At the r2SCAN+U level, ZnCoPu2O8 in Cmmm shows a shortest Pu–O bond length of 1.89 Å, a shortest Zn–O bond length of 1.93 Å and a shortest Co–O bond length of 1.94 Å. According to DFT (r2SCAN), tetragonal YSc2InC in P4/mmm has a shortest Sc–C bond length of 2.29 Å, a shortest Y–C bond length of 2.43 Å and a shortest Y–In bond length of 3.24 Å.